First-principles data

Au₂LaSrP₂ in P-3m1; RPA@r2SCAN; formation enthalpy -0.97 eV per atom
ZnRh₂Ru in P4/mmm; rev-vdW-DF2; formation enthalpy -0.15 eV per atom